Calculated properties

Q: What does r²SCAN give for Cs2MnF4 (#139) (remark: not the ground state)?
A: The volume is 19.7 Å^3/atom.